First-principles data

Calculations on the fcc Ir Σ7(321)[-111] symmetric tilt GB with Ta solute (1.21 solutes per nm² of boundary) with r²SCAN (remark: this method missed its lab check) yield a segregation energy at the most stable site, relative to the most stable site in bulk Ir (negative = bound) of -0.16 eV.